Relaxed structures from a DFT study of Yb in place of Ga at the 180° domain wall on (21-30) in wurtzite GaN

They can include metastable forms and reference structures, such as a clean host or a free molecule. Learned potentials proposed many of the starting structures, and made any amorphous part.

The defect with the wall at one place (Ga107N108Yb), relaxed in r2SCAN+rVV10:
216
Lattice="10.3488 0 0 0 8.4054 0 -0.0001 2.9988 28.1843" pbc="T T T"
N 2.785 0.243 0.392
N 7.958 0.243 0.391
Ga 4.76 0.26 0.399
Ga 9.933 0.26 0.398
N 0.197 2.029 0.74
Ga 2.172 2.011 0.744
N 5.37 2.03 0.742
Ga 7.346 2.011 0.744
N 2.78 5.657 1.439
N 7.952 5.657 1.438
Ga 9.932 5.662 1.447
Ga 4.758 5.661 1.451
Ga 2.15 7.441 1.745
Ga 7.323 7.441 1.745
N 0.211 7.45 1.755
N 5.385 7.45 1.758
Ga 4.734 2.649 2.446
Ga 9.909 2.649 2.443
N 2.793 2.651 2.452
N 7.967 2.65 2.452
N 0.207 4.44 2.791
Ga 2.15 4.447 2.788
N 5.381 4.441 2.799
Ga 7.323 4.446 2.788
N 2.788 8.051 3.484
Ga 4.734 8.054 3.491
N 7.962 8.051 3.484
Ga 9.908 8.054 3.487
N 0.201 1.445 3.827
Ga 2.149 1.442 3.833
N 5.375 1.446 3.833
Ga 7.322 1.442 3.833
N 2.788 5.048 4.522
Ga 4.734 5.047 4.529
N 7.961 5.047 4.523
Ga 9.908 5.048 4.517
N 0.2 6.846 4.863
Ga 2.15 6.848 4.866
N 5.374 6.848 4.87
Ga 7.324 6.848 4.867
N 2.787 2.045 5.563
Ga 4.735 2.044 5.564
N 7.961 2.045 5.563
Ga 9.91 2.043 5.555
N 0.201 3.843 5.886
Ga 2.149 3.846 5.902
N 5.373 3.845 5.908
Ga 7.32 3.845 5.904
N 2.786 7.449 6.6
Ga 4.734 7.449 6.602
N 7.96 7.448 6.601
Ga 9.909 7.448 6.595
N 0.2 0.841 6.936
Ga 2.148 0.843 6.946
Ga 7.322 0.843 6.947
N 5.373 0.844 6.95
N 2.788 4.447 7.632
Ga 4.735 4.446 7.638
N 7.957 4.447 7.635
Ga 9.905 4.447 7.607
N 0.199 6.238 7.971
Ga 2.148 6.245 7.982
N 5.372 6.247 7.987
Ga 7.319 6.246 7.984
N 2.784 1.445 8.681
Ga 4.733 1.444 8.683
N 7.962 1.443 8.68
Ga 9.912 1.441 8.665
Ga 2.145 3.249 9.014
N 5.375 3.245 9.023
Ga 7.321 3.244 9.019
N 0.198 3.25 8.973
N 2.786 6.844 9.715
Ga 4.734 6.846 9.72
N 7.958 6.843 9.718
Ga 9.906 6.831 9.7
N 0.198 8.619 10.029
Ga 2.145 8.642 10.061
N 5.373 8.647 10.066
Ga 7.32 8.645 10.062
Ga 9.91 3.85 10.695
N 2.795 3.862 10.739
Ga 4.734 3.856 10.749
N 7.955 3.844 10.757
N 0.191 5.649 11.11
Ga 7.325 5.647 11.11
Ga 2.144 5.652 11.107
N 5.377 5.651 11.111
Ga 9.907 9.235 11.745
N 2.795 9.231 11.796
Ga 4.735 9.238 11.803
N 7.952 9.251 11.799
N 0.263 2.593 11.946
Ga 2.178 2.633 12.095
N 5.328 2.647 12.144
Ga 7.272 2.642 12.13
N 7.956 6.243 12.85
N 2.792 6.262 12.832
Ga 4.732 6.262 12.837
Ga 9.909 6.307 12.839
Ga 7.322 8.047 13.189
N 0.187 8.103 13.19
Ga 2.137 8.055 13.191
N 5.378 8.054 13.201
N 2.726 3.25 13.886
Ga 4.707 3.247 13.896
N 7.803 3.243 13.884
Yb 9.961 3.245 13.887
N 5.334 5.055 14.238
Ga 7.274 5.055 14.245
Ga 2.178 5.098 14.255
N 0.266 5.247 14.275
N 2.796 8.623 14.935
Ga 4.728 8.64 14.946
N 7.961 8.64 14.933
Ga 9.906 8.612 14.982
Ga 7.283 2.013 15.247
Ga 2.199 2.006 15.293
N 5.304 2.035 15.271
N 0.244 1.913 15.412
N 7.949 5.648 15.955
N 2.794 5.671 15.979
Ga 4.759 5.688 15.966
Ga 9.931 5.7 15.994
Ga 2.159 7.434 16.317
Ga 7.346 7.426 16.304
N 5.376 7.454 16.313
N 0.185 7.446 16.365
N 7.396 2.627 17.09
N 2.275 2.654 17.125
Ga 5.418 2.658 17.112
Ga 0.298 2.634 17.174
Ga 8.018 4.395 17.444
Ga 2.865 4.425 17.463
N 4.84 4.439 17.451
N 9.998 4.412 17.452
N 7.424 8.049 18.144
Ga 0.267 8.07 18.188
N 2.247 8.063 18.157
Ga 5.444 8.06 18.16
Ga 2.885 9.841 18.477
N 4.82 9.847 18.479
Ga 8.044 9.839 18.456
N 9.982 9.848 18.52
Ga 0.286 5.047 19.159
N 7.41 5.045 19.158
N 2.229 5.055 19.168
Ga 5.469 5.05 19.159
N 4.819 6.841 19.511
Ga 8.051 6.842 19.5
N 9.993 6.836 19.523
Ga 2.875 6.85 19.506
N 7.411 10.449 20.198
Ga 0.289 10.454 20.235
N 2.237 10.453 20.211
Ga 5.466 10.455 20.21
Ga 2.875 3.846 20.549
N 4.823 3.848 20.544
Ga 8.051 3.841 20.545
N 9.998 3.85 20.553
N 2.236 7.448 21.243
Ga 5.464 7.447 21.243
N 7.411 7.444 21.236
Ga 0.289 7.445 21.252
Ga 2.874 9.248 21.589
N 4.824 9.247 21.586
Ga 8.047 9.245 21.582
N 9.996 9.242 21.601
Ga 0.287 4.447 22.282
N 2.236 4.448 22.279
Ga 5.461 4.445 22.276
N 7.409 4.446 22.274
Ga 2.875 6.247 22.625
N 4.823 6.245 22.623
Ga 8.048 6.245 22.622
N 9.996 6.244 22.63
Ga 0.285 9.847 23.329
N 2.235 9.849 23.322
Ga 5.46 9.848 23.32
N 7.409 9.848 23.316
Ga 2.876 3.245 23.657
N 4.822 3.245 23.659
Ga 8.05 3.243 23.654
N 9.997 3.244 23.662
Ga 0.287 6.848 24.357
N 2.235 6.845 24.355
Ga 5.462 6.848 24.353
N 7.409 6.844 24.353
Ga 2.876 8.642 24.697
N 4.822 8.645 24.702
Ga 8.05 8.641 24.694
N 9.996 8.643 24.707
Ga 0.286 3.844 25.397
Ga 5.461 3.844 25.395
N 7.403 3.85 25.385
N 2.229 3.85 25.387
Ga 2.875 5.642 25.741
N 4.817 5.64 25.733
Ga 8.049 5.641 25.739
N 9.99 5.639 25.735
N 2.224 9.246 26.429
N 7.398 9.246 26.427
Ga 0.286 9.255 26.442
Ga 5.461 9.255 26.44
Ga 2.852 11.035 26.735
N 4.831 11.04 26.745
Ga 8.026 11.035 26.733
N 10.005 11.039 26.746
Ga 0.264 6.279 27.442
N 2.24 6.261 27.445
Ga 5.438 6.279 27.442
N 7.413 6.26 27.443
Ga 2.851 8.031 27.787
N 4.826 8.047 27.794
Ga 8.024 8.03 27.785
N 9.999 8.047 27.793

The defect with the wall at one place (Ga107N108Yb), relaxed in r2SCAN+rVV10:
216
Lattice="10.3488 0 0 0 8.4054 0 -0.0001 2.9988 28.1843" pbc="T T T"
N 2.784 0.244 0.391
N 7.957 0.244 0.392
Ga 4.759 0.26 0.399
Ga 9.932 0.26 0.398
N 0.196 2.029 0.739
Ga 2.171 2.012 0.743
N 5.369 2.03 0.741
Ga 7.345 2.012 0.743
N 2.779 5.658 1.439
N 7.952 5.657 1.439
Ga 9.932 5.662 1.448
Ga 4.758 5.661 1.451
Ga 2.149 7.442 1.746
Ga 7.323 7.442 1.746
N 0.211 7.45 1.755
N 5.385 7.451 1.758
Ga 4.734 2.649 2.446
Ga 9.909 2.649 2.442
N 2.793 2.651 2.451
N 7.967 2.651 2.451
N 0.207 4.441 2.791
Ga 2.15 4.447 2.788
N 5.381 4.441 2.799
Ga 7.323 4.447 2.789
N 2.788 8.052 3.483
Ga 4.734 8.055 3.491
N 7.962 8.052 3.484
Ga 9.908 8.055 3.487
N 0.202 1.446 3.826
Ga 2.149 1.443 3.833
N 5.376 1.447 3.833
Ga 7.323 1.443 3.833
N 2.789 5.048 4.522
Ga 4.735 5.048 4.529
N 7.962 5.048 4.524
Ga 9.909 5.049 4.518
N 0.201 6.847 4.863
Ga 2.151 6.849 4.866
N 5.375 6.848 4.87
Ga 7.325 6.849 4.867
N 2.789 2.046 5.562
Ga 4.737 2.045 5.564
N 7.962 2.046 5.563
Ga 9.911 2.045 5.555
N 0.203 3.844 5.887
Ga 2.151 3.847 5.903
N 5.375 3.845 5.908
Ga 7.322 3.846 5.905
N 2.788 7.45 6.6
Ga 4.737 7.449 6.603
N 7.962 7.449 6.601
Ga 9.911 7.449 6.595
N 0.202 0.842 6.936
Ga 2.15 0.844 6.946
N 5.375 0.845 6.949
Ga 7.324 0.845 6.947
N 2.791 4.448 7.632
Ga 4.737 4.447 7.639
N 7.96 4.448 7.636
Ga 9.907 4.449 7.608
N 0.202 6.24 7.971
Ga 2.151 6.246 7.982
N 5.374 6.247 7.987
Ga 7.322 6.247 7.985
N 2.786 1.447 8.68
Ga 4.736 1.446 8.682
N 7.964 1.445 8.679
Ga 9.914 1.443 8.665
N 5.378 3.246 9.024
Ga 7.324 3.246 9.022
N 0.2 3.252 8.975
Ga 2.147 3.25 9.015
N 2.789 6.845 9.715
Ga 4.737 6.847 9.72
N 7.961 6.845 9.719
Ga 9.909 6.833 9.701
N 0.201 8.621 10.028
Ga 2.149 8.643 10.059
N 5.377 8.648 10.064
Ga 7.323 8.647 10.061
N 2.799 3.863 10.74
Ga 9.912 3.853 10.697
N 7.957 3.846 10.76
Ga 4.738 3.858 10.75
N 0.194 5.653 11.112
Ga 2.147 5.653 11.107
N 5.381 5.653 11.112
Ga 7.328 5.65 11.112
Ga 9.911 9.237 11.743
N 2.8 9.232 11.793
Ga 4.739 9.238 11.799
N 7.956 9.254 11.797
N 0.266 2.595 11.949
Ga 2.184 2.634 12.098
N 5.332 2.646 12.143
Ga 7.279 2.644 12.138
N 2.795 6.264 12.834
Ga 4.737 6.259 12.842
Ga 9.915 6.306 12.846
N 7.959 6.249 12.853
N 0.192 8.108 13.19
Ga 2.143 8.06 13.189
N 5.383 8.056 13.196
Ga 7.328 8.057 13.191
N 2.725 3.24 13.891
Ga 4.714 3.246 13.89
N 7.809 3.239 13.891
Yb 9.972 3.233 13.893
Ga 2.179 5.094 14.247
N 5.331 5.057 14.244
Ga 7.276 5.054 14.236
N 0.26 5.243 14.281
N 2.8 8.626 14.931
Ga 4.736 8.632 14.939
N 7.966 8.652 14.933
Ga 9.915 8.606 14.98
Ga 2.184 2.008 15.333
N 5.338 2.033 15.288
Ga 7.279 2.031 15.3
N 0.276 1.91 15.458
N 2.805 5.649 16
N 7.965 5.636 15.973
Ga 4.736 5.656 16.002
Ga 9.908 5.672 16.025
Ga 2.159 7.434 16.303
N 5.37 7.439 16.301
Ga 7.345 7.431 16.289
N 0.182 7.431 16.354
N 7.954 2.644 17.002
N 2.803 2.668 17.022
Ga 4.764 2.679 17.011
Ga 9.942 2.646 17.067
Ga 2.169 4.431 17.349
Ga 7.353 4.422 17.343
N 0.19 4.434 17.361
N 5.381 4.447 17.35
N 7.411 8.037 18.135
N 2.239 8.055 18.144
Ga 5.437 8.059 18.143
Ga 0.263 8.073 18.172
Ga 2.857 9.819 18.502
N 4.834 9.83 18.494
Ga 8.007 9.807 18.503
N 9.977 9.823 18.55
N 7.423 5.049 19.184
Ga 0.264 5.057 19.206
N 2.241 5.056 19.188
Ga 5.442 5.057 19.195
Ga 2.872 6.841 19.496
N 4.811 6.845 19.505
Ga 8.048 6.835 19.495
N 9.986 6.844 19.519
Ga 0.285 10.452 20.228
N 2.228 10.455 20.21
Ga 5.458 10.451 20.202
N 7.396 10.453 20.211
Ga 2.871 3.848 20.54
N 4.814 3.84 20.546
Ga 8.046 3.842 20.541
N 9.988 3.841 20.558
N 2.233 7.449 21.236
N 7.407 7.447 21.233
Ga 5.46 7.451 21.239
Ga 0.286 7.45 21.25
Ga 2.871 9.245 21.59
N 4.818 9.248 21.587
Ga 8.045 9.244 21.59
N 9.992 9.245 21.605
Ga 0.285 4.446 22.287
N 2.232 4.445 22.277
Ga 5.459 4.444 22.279
N 7.406 4.444 22.276
Ga 2.87 6.246 22.619
N 4.819 6.244 22.618
Ga 8.043 6.245 22.618
N 9.992 6.244 22.626
Ga 0.282 9.847 23.33
N 2.232 9.85 23.321
Ga 5.456 9.847 23.32
N 7.405 9.848 23.32
Ga 2.872 3.245 23.656
N 4.819 3.244 23.659
Ga 8.046 3.244 23.656
N 9.993 3.244 23.664
Ga 5.458 6.847 24.35
Ga 0.283 6.848 24.354
N 2.232 6.844 24.352
N 7.406 6.843 24.351
Ga 2.873 8.641 24.696
N 4.819 8.644 24.702
Ga 8.047 8.641 24.696
N 9.993 8.643 24.708
Ga 0.284 3.845 25.398
Ga 5.458 3.844 25.395
N 7.4 3.85 25.387
N 2.226 3.851 25.387
Ga 2.873 5.642 25.739
N 4.814 5.64 25.732
Ga 8.047 5.642 25.738
N 9.988 5.64 25.734
N 2.222 9.246 26.428
N 7.396 9.246 26.428
Ga 0.284 9.254 26.442
Ga 5.458 9.254 26.439
Ga 2.85 11.035 26.734
N 4.829 11.039 26.745
Ga 8.024 11.035 26.734
N 10.003 11.039 26.746
Ga 0.262 6.279 27.441
N 2.238 6.262 27.443
Ga 5.436 6.279 27.441
N 7.411 6.261 27.443
Ga 2.849 8.031 27.786
N 4.824 8.047 27.794
Ga 8.022 8.031 27.786
N 9.997 8.047 27.793
